First-principles data

Task: estimate the PBEsol result for tetragonal CaNi₂Si₂ (#139) (remark: without LO-TO splitting).
Answer: highest optical phonon frequency at Γ 361 cm⁻¹

Task: estimate the MACE-MPA-0 (machine-learned potential) result for orthorhombic gold(III) selenide (#43) (remark: without LO-TO splitting).
Answer: highest optical phonon frequency at Γ 204 cm⁻¹